DFT results

With DFT (r2SCAN), we obtain for GeO (P212121) a modulus of rigidity of 19 GPa and an E of 47 GPa. With r2SCAN+rVV10, we obtain for CaB4 (P4/mbm) a ρ of 2.66 g/cm³, an energy above the lowest-energy combination of other phases of -26 meV atom⁻¹, an atomisation energy per atom of 5.96 eV per atom and a D(E_F) of 0.13 per eV per atom. Calculations on BaSi6N8 (Imm2) (start: r²SCAN, carriers: electrons) with G0W0@r2SCAN, with spin-orbit coupling where it matters, at 300 K yield a G0W0 electron density-of-states effective mass of 1.93 m_e. Calculations on Dy2PbTe4 (Pnma) with the study of doping limits (r2SCAN+rVV10, against HSE06's band edges) yield a VBM-referenced Fermi energy at the hole-doping limit of 0.16 eV and an E_CBM − E_pin for n-type doping of 0.38 eV.